First-principles data

Formula  Symmetry  System  Method  Remark  Result  lab value
orthorhombic CuPt  Pmmn, #59  -  DFT (LDA)  -  computed band gap 0.00 eV  -
orthorhombic ZrLiNO  Pmmn, #59  -  TPSSh  -  computed band gap 2.57 eV  -
tetragonal GaAgPtPd  I4/mmm, #139  -  MACE-MPA-0 (machine-learned potential)  without LO-TO splitting  highest zone-center phonon 191 cm⁻¹  -
orthorhombic CuCo<sub>2</sub>Zr<sub>2</sub>  Immm, #71  -  DFT-PBEsol  without LO-TO splitting  highest zone-center phonon 270 cm⁻¹  -
cubic AlGaCuRu  F-43m, #216  -  DFT (LDA)  -  formation energy -0.30 eV per atom  -
alpha-GaAgO<sub>2</sub>  R-3m, #166  -3% (0001) biaxial strain, out-of-plane dimension fixed  DD-r2SCANH  -  computed band gap 2.38 eV  unstrained GaAgO2 (α, delafossite, R-3m): band gap = 2.38 eV
MgScAu2Si2  P-6m2  -  DFT-HSE06  -  formation energy -0.60 eV per atom  -
cubic ZnAuZrMg  F-43m, #216  -  PET-OMat-S (machine-learned potential)  -  lowest optical phonon at the zone centre (negative if imaginary) 98.01 cm⁻¹  -
orthorhombic GaIn<sub>2</sub>YN<sub>4</sub>  Pmm2, #25  -  r2SCAN+rVV10  -  volume 14.9 Å³ per atom  -
rhombohedral Ag<sub>8</sub>SF<sub>6</sub>  R-3, #148  -  DFT-PBEsol  without LO-TO splitting  highest zone-center phonon 368 cm⁻¹  -
monoclinic ordered InP<sub>0.25</sub>As<sub>0.75</sub>  C2/m, #12  -  DFT-r2SCAN  -  mean distance from In to its 6 nearest neighbours 2.820 Å  -
tetragonal GeO<sub>2</sub>  -  +2% (110) biaxial strain, out-of-plane dimension fixed  rigid-ion Morse (force field)  -  energy relative to the unstrained cell 15.95 meV/atom; mean in-plane stress, positive in tension 12.94 GPa  -